ωB97M-V//ωB97X-D3(BJ) gives the gas-phase dissociative electron attachment e⁻ + MgCp(tBu) → MgCp⁻ + tBu (remark: not checked against measurements) a thermochemical reaction threshold ΔE(0 K) of 1.14 eV. CCSD(T)//ωB97X-D3(BJ) predicts that the gas-phase dissociative ionization e⁻ + SbH2(OSiMe3) → SbH(OSiMe3) + H⁺ + 2 e⁻ (remark: not checked against measurements) has a thermochemical reaction threshold ΔE(0 K) of 16.31 eV. r²SCAN-D4//ωB97X-D3(BJ) predicts that the gas-phase dissociative electron attachment e⁻ + FeCpMe(CO)2 → FeMe(CO)2⁻ + Cp (remark: not checked against measurements; the double hybrid and the other functionals disagree) has a thermochemical reaction threshold ΔE(0 K) of 1.95 eV. CCSD(T)//ωB97X-D3(BJ) gives the reaction TaCl<sub>2</sub>Br<sub>3</sub>(g) + e⁻ → TaClBr<sub>3</sub>⁺(g) + Cl(g) + 2e⁻ (remark: not checked against measurements) a thermochemical reaction threshold ΔE(0 K) of 10.45 eV. ωB97M-V//ωB97X-D3(BJ) gives the gas-phase dissociative electron attachment e⁻ + SeMe(NHtBu) → SeMe⁻ + NHtBu (remark: not checked against measurements) a thermochemical reaction threshold ΔE(0 K) of 0.60 eV. ωB97M-V//ωB97X-D3(BJ) gives the gas-phase dissociative ionization e⁻ + YCl3(PMe3) → YCl2(PMe3)⁺ + Cl + 2 e⁻ (remark: not checked against measurements) a thermochemical reaction threshold ΔE(0 K) of 11.00 eV. CCSD(T)//ωB97X-D3(BJ) predicts that the gas-phase dissociative electron attachment e⁻ + CuCl(NMe3) → Cu(NMe3) + Cl⁻ (remark: not checked against measurements) has a thermochemical reaction threshold ΔE(0 K) of 1.58 eV. CCSD(T)//ωB97X-D3(BJ) predicts that the gas-phase ion-pair formation e⁻ + RhCp(NH3) → RhCp⁻ + NH3⁺ + e⁻ (remark: not checked against measurements) has a thermochemical reaction threshold ΔE(0 K) of 10.54 eV. r²SCAN-D4//ωB97X-D3(BJ) gives the gas-phase dissociative ionization e⁻ + YEt2(OH) → YEt(OH)⁺ (rearranged) + C2H5 + 2 e⁻ (remark: not checked against measurements) a thermochemical reaction threshold ΔE(0 K) of 7.76 eV. CCSD(T)//ωB97X-D3(BJ) gives the gas-phase dissociative ionization e⁻ + ZrCp(NH2)2 → ZrCp(NH2) + NH2⁺ + 2 e⁻ (remark: not checked against measurements) a thermochemical reaction threshold ΔE(0 K) of 15.52 eV. CCSD(T)//ωB97X-D3(BJ) predicts that the gas-phase dissociative ionization e⁻ + Ti(MeCp)H3 → Ti(MeCp)H2⁺ (rearranged) + H + 2 e⁻ (remark: not checked against measurements; some of this molecule's thresholds have a large triples correction) has a thermochemical reaction threshold ΔE(0 K) of 8.98 eV. B2GP-PLYP-D3(BJ)//ωB97X-D3(BJ) gives the gas-phase dissociative ionization e⁻ + Mg(OH)(dmap) → Mg(OH)⁺ + dmap + 2 e⁻ (dmap: 1-dimethylamino-2-propoxo) (remark: not checked against measurements) a thermochemical reaction threshold ΔE(0 K) of 12.46 eV. CCSD(T)//ωB97X-D3(BJ) gives the gas-phase ion-pair formation e⁻ + SiF(NMe2)2 → SiF(NMe2)⁺ + NMe2⁻ + e⁻ (remark: not checked against measurements) a thermochemical reaction threshold ΔE(0 K) of 10.29 eV. PBE0-D3(BJ)//ωB97X-D3(BJ) predicts that the gas-phase ion-pair formation e⁻ + AsCl2(hmds) → AsCl2⁻ + hmds⁺ (rearranged) + e⁻ (hmds: bis(trimethylsilyl)amido) (remark: not checked against measurements; a ground state's spin is unsure) has a thermochemical reaction threshold ΔE(0 K) of 7.08 eV. ωB97M-V//ωB97X-D3(BJ) predicts that the gas-phase dissociative electron attachment e⁻ + Zr(OMe)4(PH3) → Zr(OMe)3(PH3) + OCH3⁻ (remark: not checked against measurements) has a thermochemical reaction threshold ΔE(0 K) of 3.30 eV. PBE0-D3(BJ)//ωB97X-D3(BJ) gives the gas-phase dissociative ionization e⁻ + NbHEt4 → NbHEt3 + C2H5⁺ + 2 e⁻ (remark: not checked against measurements) a thermochemical reaction threshold ΔE(0 K) of 10.01 eV. r²SCAN-D4//ωB97X-D3(BJ) gives the gas-phase dissociative ionization e⁻ + NbCl5(PMe3) → NbCl4(PMe3) + Cl⁺ + 2 e⁻ (remark: not checked against measurements) a thermochemical reaction threshold ΔE(0 K) of 16.20 eV. ωB97M-V//ωB97X-D3(BJ) gives the gas-phase dissociative electron attachment e⁻ + PCl2(hmds) → PCl2⁻ + hmds (hmds: bis(trimethylsilyl)amido) (remark: not checked against measurements) a thermochemical reaction threshold ΔE(0 K) of 2.09 eV. r²SCAN-D4//ωB97X-D3(BJ) predicts that the gas-phase DEA channel Ru(PF<sub>3</sub>)<sub>5</sub> + e⁻ → Ru(PF<sub>3</sub>)<sub>4</sub> + PF<sub>3</sub>⁻ (remark: not checked against measurements) has a thermochemical reaction threshold ΔE(0 K) of 2.08 eV. B2GP-PLYP-D3(BJ)//ωB97X-D3(BJ) predicts that the gas-phase dissociative ionization e⁻ + Ni(CO)3(NCMe) → Ni(CO)2(NCMe)⁺ (rearranged) + CO + 2 e⁻ (NCMe: acetonitrile) (remark: not checked against measurements; the double hybrid and the other functionals disagree) has a thermochemical reaction threshold ΔE(0 K) of 9.70 eV. r²SCAN-D4//ωB97X-D3(BJ) gives the gas-phase dissociative ionization e⁻ + NbCl5(py) → NbCl4(py) + Cl⁺ + 2 e⁻ (py: pyridine) (remark: not checked against measurements) a thermochemical reaction threshold ΔE(0 K) of 16.22 eV. CCSD(T)//ωB97X-D3(BJ) predicts that the gas-phase dissociative electron attachment e⁻ + Pt(MeCp)Me → PtMe + MeCp⁻ (remark: not checked against measurements; a ground state's spin is unsure) has a thermochemical reaction threshold ΔE(0 K) of 1.00 eV. CCSD(T)//ωB97X-D3(BJ) predicts that the reaction AlCl(NiPr<sub>2</sub>)(g) + e⁻ → AlCl⁻(g) + NiPr<sub>2</sub>(g) (remark: not checked against measurements) has a thermochemical reaction threshold ΔE(0 K) of 1.72 eV. CCSD(T)//ωB97X-D3(BJ) gives the gas-phase dissociative ionization e⁻ + IrCp(OH2) → IrCp + H2O⁺ + 2 e⁻ (remark: not checked against measurements; a ground state's spin is unsure) a thermochemical reaction threshold ΔE(0 K) of 13.46 eV. CCSD(T)//ωB97X-D3(BJ) gives the gas-phase dissociative ionization e⁻ + YH(NMe2)2 → YH(NMe2)⁺ + NMe2 + 2 e⁻ (remark: not checked against measurements) a thermochemical reaction threshold ΔE(0 K) of 9.39 eV. CCSD(T)//ωB97X-D3(BJ) gives the gas-phase dissociative ionization e⁻ + TiCp(OMe) → Ti(OMe) + Cp⁺ + 2 e⁻ (remark: not checked against measurements; a ground state's spin is unsure) a thermochemical reaction threshold ΔE(0 K) of 13.29 eV. r²SCAN-D4//ωB97X-D3(BJ) predicts that the gas-phase dissociative ionization e⁻ + Co(CO)(NO)(thf) → Co(NO)(thf) + CO⁺ + 2 e⁻ (thf: tetrahydrofuran) (remark: not checked against measurements) has a thermochemical reaction threshold ΔE(0 K) of 15.89 eV. CCSD(T)//ωB97X-D3(BJ) predicts that the gas-phase dissociative electron attachment e⁻ + RhCp(C2H4) → RhCp⁻ + C2H4 (remark: not checked against measurements; some of this molecule's thresholds have a large triples correction) has a thermochemical reaction threshold ΔE(0 K) of 1.25 eV. r²SCAN-D4//ωB97X-D3(BJ) gives the gas-phase dissociative ionization e⁻ + VCpF → VCp + F⁺ + 2 e⁻ (remark: not checked against measurements) a thermochemical reaction threshold ΔE(0 K) of 24.22 eV. PBE0-D3(BJ)//ωB97X-D3(BJ) predicts that the reaction Fe(CO)<sub>3</sub>(PF<sub>3</sub>)(g) + e⁻ → Fe(CO)<sub>2</sub>(PF<sub>3</sub>)⁻(g) + CO(g) (remark: not checked against measurements; the double hybrid and the other functionals disagree; a ground state's spin is unsure) has a thermochemical reaction threshold ΔE(0 K) of -0.19 eV. ωB97M-V//ωB97X-D3(BJ) gives the gas-phase dissociative electron attachment e⁻ + YEt2(OH) → YEt2 + OH⁻ (remark: not checked against measurements) a thermochemical reaction threshold ΔE(0 K) of 3.91 eV. ωB97M-V//ωB97X-D3(BJ) gives the gas-phase dissociative electron attachment e⁻ + PMe2(tBu) → PMe(tBu) + CH3⁻ (remark: not checked against measurements) a thermochemical reaction threshold ΔE(0 K) of 3.11 eV.